Calculated properties

Within LDA, monoclinic Zn$_3$Cd$_2$MgO$_6$ (space group Cm) is found to have a hole conductivity effective mass (directional harmonic mean) of 0.298 m_e.